triclinic Mo5Cu4O17 (P-1, no. 2)
functional: DFT (r2SCAN)
electron-polaron mass m_pol: 5.9 mₑ

YNiSb (F-43m)
functional: DFT (r2SCAN)
electron-polaron mass m_pol: 0.74 mₑ